{"formula": "ordered Hf₀.₅Ti₀.₅Si₂", "sg": "Amm2", "xc": "DFT-PBE", "N(E) within ~0.4 eV of E_F [states/eV per atom]": 0.267}